Simulation summary

trigonal Zr3Pt2NiGe3 [P3m1] (-1% equibiaxial strain in (11-20)) was studied in DFT (r2SCAN), where its mh* (harmonic average over directions) equals 0.477 mₑ, its strain energy equals 3.223 meV per atom and its mean biaxial stress (tension positive) equals -2.811 GPa.